Hf$_2$MoB$_2$ in P4/mbm / DFT-r2SCAN / DOS at E$_F$ 0.45 per eV per atom
CaPd$_2$Ga$_5$ in Immm / DFT-r2SCAN / average Bader volume of Ca 14.6 Å^3 / average Bader volume of Pd 21.7 Å^3 / average Bader volume of Ga 17.2 Å^3
BaFeSi$_4$O$_{10}$ in P4/nmm / r²SCAN+U shifted to the HSE06 gap / refractive index at 589 nm (E ⊥ c) 1.63 / n$_c$(589 nm) 1.65 [measured: BaFeSi4O10 (gillespite, P4/ncc): refractive index = 1.621 (at 589 nm, in the basal plane), refractive index = 1.619 (at 589 nm, along c)]
Ni2TiSn in Fm-3m / DFT-r2SCAN / colour parameter L* 73 / a* value 3 / b* (CIELAB color) -7 / CIE 1976 a,b chroma 8
orthorhombic ReF$_6$ / r²SCAN+rVV10 / number of electrons in occupied 5d states per Re atom 3.7 / occupied Re 5d band centre relative to the VBM -6.93 eV / number of electrons in occupied 2p states per F atom 5.4 / occupied F 2p band centre relative to the VBM -5.31 eV
Ti$_2$Ni$_2$Sn in Cmmm / DFT-r2SCAN / Fermi-level DOS projected onto Ti 3d orbitals (per eV per Ti atom) 0.80 / Fermi-level DOS projected onto Ni 3d orbitals (per eV per Ni atom) 0.31 / Fermi-level DOS projected onto Sn 5s orbitals (per eV per Sn atom) 0.029 / Fermi-level DOS projected onto Sn 5p orbitals (per eV per Sn atom) 0.21
C$_{11}$H$_8$Cl$_2$N$_2$OZn in C2/c / r²SCAN+rVV10 / zz component of the N electric-field-gradient tensor in its principal axis system -6.18 ×10²¹ V/m² / (V$_{xx}$ − V$_{yy}$)/V$_{zz}$ at the N site 0.07 / N NQCC (absolute value) 3.05 MHz / highest zero-field quadrupole resonance frequency of the N nuclei 2.35 MHz / zz component of the Zn electric-field-gradient tensor in its principal axis system -1.79 ×10²¹ V/m² / (V$_{xx}$ − V$_{yy}$)/V$_{zz}$ at the Zn site 0.68
Mn$_2$CoAu in P4/mmm / DFT-r2SCAN / number of electrons in occupied 3d states per Mn atom 5.6 / occupied Mn 3d band centre relative to E$_F$ -2.65 eV / number of electrons in occupied 3d states per Co atom 7.9 / occupied Co 3d band centre relative to E$_F$ -1.99 eV / number of electrons in occupied 5d states per Au atom 9.7 / occupied Au 5d band centre relative to E$_F$ -5.26 eV